Relaxed structures from a DFT study of one Nb atom on free-standing monolayer 1T-HfS2 with two S vacancies, one in each face and as close as they can be

They can include metastable forms and reference structures, such as a clean host or a free molecule. Learned potentials proposed many of the starting structures, and made any amorphous part.

A slab (Hf16NbS30, net moment 3 μB), relaxed in r2SCAN+rVV10:
47
Lattice="14.5334 0 0 -7.2667 12.5863 0 0 0 17" pbc="T T F"
S 0.884 2.688 6.613
S 11.791 2.615 6.901
S 4.604 2.663 6.872
S -0.901 5.786 6.91
S 2.739 5.799 6.913
S -4.609 11.993 6.912
S 8.191 2.6 6.983
S 6.37 5.805 6.997
S 9.983 5.766 6.956
S -2.752 8.908 6.969
S 0.918 8.932 6.987
S 8.135 8.974 7.007
S 2.8 12.007 7.049
S -0.913 12.078 6.955
S 4.56 8.992 7.08
Hf 2.594 1.625 8.129
Hf -0.733 1.634 8.233
Hf -2.659 4.659 8.334
Hf 6.319 1.607 8.412
Hf 10.041 1.582 8.406
Hf 0.912 4.616 8.362
Hf 4.49 4.666 8.353
Hf 8.179 4.695 8.412
Hf -0.914 7.823 8.35
Hf 2.68 7.772 8.388
Hf 10.026 7.795 8.397
Hf -6.286 10.934 8.445
Hf 0.839 11.033 8.428
Hf -2.736 11.052 8.374
Hf 6.327 7.82 8.485
Hf 4.371 10.919 8.669
S 4.39 0.567 9.749
S 8.172 0.542 9.838
S 12.013 0.555 9.75
S -0.92 3.606 9.807
S 2.763 3.598 9.79
S 6.347 3.673 9.844
S 10.025 3.664 9.834
S 0.887 6.741 9.824
S -2.72 6.803 9.826
S -0.949 9.961 9.819
S 4.513 6.8 9.864
S 8.197 6.811 9.864
S -4.553 10.007 9.86
S 6.409 10.046 9.871
S 2.622 9.917 9.956
Nb 0.927 2.19 10.387

A slab (Hf16NbS30, net moment 5 μB), relaxed in r2SCAN+rVV10:
47
Lattice="14.5334 0 0 -7.2667 12.5863 0 0 0 17" pbc="T T F"
S 0.906 2.674 6.614
S 4.625 2.648 6.871
S 11.814 2.601 6.899
S -0.878 5.772 6.909
S 2.761 5.785 6.911
S -4.587 11.979 6.909
S 8.213 2.586 6.982
S 6.392 5.791 6.995
S 10.005 5.752 6.954
S -2.729 8.894 6.967
S 0.941 8.919 6.985
S 8.158 8.959 7.004
S 2.823 11.995 7.047
S -0.89 12.065 6.952
S 4.583 8.978 7.077
Hf 2.616 1.61 8.129
Hf -0.711 1.619 8.232
Hf -2.636 4.645 8.332
Hf -0.891 7.809 8.349
Hf 6.341 1.594 8.41
Hf 10.063 1.569 8.405
Hf 0.934 4.601 8.361
Hf 4.512 4.652 8.351
Hf 8.201 4.681 8.41
Hf -4.484 7.781 8.394
Hf 2.703 7.759 8.385
Hf -6.263 10.92 8.443
Hf -2.713 11.037 8.37
Hf 0.862 11.02 8.426
Hf 6.35 7.807 8.482
Hf 4.396 10.906 8.665
S 4.413 0.553 9.748
S 8.195 0.527 9.836
S 12.035 0.541 9.751
S -0.898 3.591 9.806
S 2.787 3.584 9.79
S 6.37 3.659 9.843
S 10.047 3.651 9.833
S 0.911 6.728 9.822
S -2.698 6.789 9.823
S -0.926 9.947 9.816
S 4.536 6.787 9.861
S 8.22 6.797 9.862
S -4.53 9.993 9.857
S 6.432 10.032 9.868
S 2.646 9.904 9.953
Nb 0.949 2.177 10.386

A slab (Hf16NbS30, net moment 3 μB), relaxed in r2SCAN+rVV10:
47
Lattice="14.5334 0 0 -7.2667 12.5863 0 0 0 17" pbc="T T F"
S 0.915 2.619 6.833
S 11.73 2.625 6.848
S 8.136 8.85 6.848
S -4.543 12.072 6.833
S 4.549 2.629 6.931
S -0.922 5.768 6.902
S 2.759 5.795 6.922
S 9.975 5.761 6.878
S -2.734 8.908 6.902
S -0.871 12.082 6.922
S 8.166 2.598 6.962
S 6.331 5.777 6.962
S 0.938 8.935 6.966
S 4.53 9.028 7.026
S 2.815 11.999 7.026
Hf -0.928 1.668 8.204
Hf -6.288 10.952 8.204
Hf 2.748 1.589 8.253
Hf 0.912 4.737 8.303
Hf 11.76 4.723 8.326
Hf 9.968 7.827 8.326
Hf -0.915 7.865 8.326
Hf -2.71 11.011 8.303
Hf 10.027 1.55 8.381
Hf 6.377 1.569 8.415
Hf 4.546 4.742 8.415
Hf 8.153 4.71 8.372
Hf 2.73 7.852 8.402
Hf 6.354 7.913 8.381
Hf 0.896 11.028 8.402
Hf 4.459 10.968 8.689
S -0.876 3.566 9.748
S -4.618 10.048 9.748
S 4.448 0.511 9.763
S 11.852 0.637 9.849
S 2.664 3.6 9.764
S 6.357 3.673 9.846
S 10 3.69 9.801
S -2.738 6.812 9.772
S 0.881 6.785 9.785
S 8.193 6.819 9.801
S 6.476 9.95 9.849
S -0.952 9.96 9.785
S 8.166 0.527 9.852
S 4.537 6.812 9.852
S 2.678 9.94 9.99
Nb 6.805 12.322 10.167

A slab (Hf16NbS30, net moment 3 μB), relaxed in r2SCAN+rVV10:
47
Lattice="14.5334 0 0 -7.2667 12.5863 0 0 0 17" pbc="T T F"
S 8.231 2.663 6.577
S 6.356 5.832 6.611
S 10.032 5.811 6.595
S -2.749 8.973 6.586
S 0.938 8.965 6.599
S -0.915 12.113 6.56
S 4.447 2.643 6.652
S 11.974 2.586 6.709
S -0.819 5.75 6.683
S 2.662 5.793 6.682
S 4.589 9.054 6.678
S 8.154 9.068 6.686
S 2.862 12.093 6.668
S -4.665 12.171 6.706
Hf 6.41 1.625 7.979
Hf 10.037 1.608 8.029
Hf 8.207 4.777 8.025
Hf 6.379 7.933 8.04
Hf -0.923 7.961 8.011
Hf 2.785 7.976 8.042
Hf -2.726 11.049 8.023
Hf 0.94 11.084 7.994
Hf -2.705 4.775 8.072
Hf 4.554 4.787 8.058
Hf -4.56 7.925 8.054
Hf 2.813 1.552 8.21
Hf 0.929 4.953 8.311
Hf -6.399 11.093 8.291
Hf 4.591 11.078 8.29
Hf 13.567 1.553 8.371
S 6.378 3.702 9.45
S -0.893 10.037 9.438
S 4.602 0.546 9.523
S 8.159 0.577 9.453
S 2.731 3.724 9.525
S 10.002 3.728 9.481
S 8.202 6.837 9.488
S -2.704 6.887 9.467
S 4.534 6.857 9.499
S -4.523 10.017 9.548
S -0.883 3.705 9.597
S 0.894 6.996 9.57
S 2.715 10.035 9.557
S 1.035 0.645 9.744
S 11.675 0.642 9.731
S 6.367 9.818 9.708
Nb 6.364 12.063 10.44

A slab (Hf16NbS30, net moment 3 μB), relaxed in r2SCAN+rVV10:
47
Lattice="14.5334 0 0 -7.2667 12.5863 0 0 0 17" pbc="T T F"
S 11.403 2.819 6.746
S 8.143 8.47 6.747
S 9.862 5.696 7.068
S 4.489 8.925 7.101
S 2.704 12.016 7.1
S 8.043 2.607 7.175
S -0.865 5.728 7.168
S 2.721 5.699 7.24
S 6.277 5.666 7.175
S 0.893 8.91 7.159
S -2.742 8.978 7.17
S -0.974 12.096 7.242
S 4.573 2.643 7.317
S 1 2.459 7.389
S -4.639 12.226 7.391
Hf -1.283 2.305 8.16
Hf -5.911 10.324 8.163
Hf 9.946 1.624 8.438
Hf 6.378 7.806 8.437
Hf 11.683 4.869 8.548
Hf 10.058 7.686 8.549
Hf 8.163 4.715 8.647
Hf -0.941 7.849 8.562
Hf 2.693 7.802 8.574
Hf 4.307 10.882 8.591
Hf 0.833 11.021 8.575
Nb 0.285 0.165 8.749
Hf 6.428 1.57 8.79
Hf 2.961 1.712 8.844
Hf 0.911 4.771 8.785
Hf 4.571 4.787 8.79
Hf -2.68 10.994 8.789
S 12.227 0.568 9.524
S 6.604 10.311 9.522
S 9.994 3.623 9.994
S 8.132 6.847 9.994
S 8.307 0.514 10.075
S -1.005 3.807 10.068
S -2.699 6.833 10.099
S 0.901 6.886 10.09
S 4.597 6.942 10.074
S -4.472 9.814 10.071
S -0.854 9.926 10.092
S 2.722 9.964 10.087
S 6.391 3.693 10.182
S 4.583 0.495 10.254
S 2.717 3.726 10.253

A slab (Hf16NbS30, net moment 5 μB), relaxed in r2SCAN+rVV10:
47
Lattice="14.5334 0 0 -7.2667 12.5863 0 0 0 17" pbc="T T F"
S 8.233 2.66 6.595
S 6.355 5.83 6.629
S 10.04 5.811 6.622
S -2.739 8.973 6.592
S 0.942 8.977 6.631
S -0.904 12.107 6.598
S 4.453 2.636 6.674
S 11.993 2.573 6.746
S -0.826 5.748 6.7
S 2.666 5.8 6.702
S 4.575 9.069 6.711
S 8.159 9.085 6.719
S 2.873 12.09 6.712
S -4.674 12.161 6.745
Hf 6.413 1.632 8.019
Hf -0.911 7.952 8.039
Hf -2.707 11.041 8.043
Hf 0.925 11.088 8.031
Hf 10.02 1.626 8.075
Hf -2.711 4.784 8.096
Hf 4.543 4.78 8.088
Hf 8.199 4.77 8.051
Hf -4.543 7.907 8.066
Hf 6.378 7.908 8.062
Hf 2.764 7.951 8.069
Hf 2.836 1.558 8.245
Hf 0.924 4.949 8.309
Hf 4.524 11.049 8.347
Hf -6.318 11.045 8.361
Hf 13.564 1.641 8.454
S 8.152 0.582 9.498
S 2.736 3.734 9.547
S 6.377 3.711 9.473
S 9.995 3.744 9.514
S 8.207 6.84 9.513
S -2.715 6.888 9.501
S 4.538 6.856 9.521
S -0.895 10.04 9.477
S 4.612 0.544 9.565
S 0.897 6.977 9.625
S -4.485 9.995 9.608
S 2.693 10.022 9.614
S 1.044 0.65 9.75
S -0.907 3.763 9.672
S 6.371 9.804 9.713
S 11.652 0.668 9.773
Nb 6.359 12.062 10.408

A slab (Hf16NbS30, net moment 5 μB), relaxed in r2SCAN+rVV10:
47
Lattice="14.5334 0 0 -7.2667 12.5863 0 0 0 17" pbc="T T F"
Nb 0.912 0.526 6.592
S 0.867 2.832 7.227
S 6.186 12.009 7.25
S 11.732 2.67 7.328
S -4.405 11.973 7.286
S 4.512 2.681 7.386
S 8.047 2.714 7.375
S 4.494 8.866 7.435
S 8.125 8.884 7.392
S -0.969 5.805 7.486
S 2.691 5.82 7.503
S 6.291 5.798 7.523
S 9.93 5.797 7.499
S -2.756 8.901 7.487
S 0.869 8.922 7.526
S -0.935 12.087 7.479
S 2.669 12.086 7.452
Hf -0.932 1.662 8.546
Hf 8.131 10.997 8.639
Hf 2.707 1.609 8.653
Hf 9.79 1.677 8.691
Hf 4.504 10.911 8.754
Hf 6.27 1.584 8.931
Hf 0.853 4.724 8.925
Hf 11.75 4.742 8.904
Hf -0.959 7.873 8.949
Hf 9.961 7.89 8.934
Hf -2.767 11.019 8.938
Hf 0.86 11.044 8.911
Hf 4.473 4.746 8.969
Hf 8.107 4.768 8.961
Hf 2.651 7.851 8.981
Hf 6.33 7.867 8.957
S 4.396 0.575 10.289
S 8.182 0.594 10.297
S -0.954 3.489 10.255
S 2.631 3.559 10.288
S 9.973 3.591 10.3
S -4.677 10.065 10.281
S 2.762 10.051 10.326
S 6.343 10.131 10.255
S 6.293 3.675 10.369
S -2.781 6.8 10.378
S 0.851 6.789 10.405
S 4.505 6.839 10.402
S 8.136 6.862 10.408
S -0.955 10 10.371
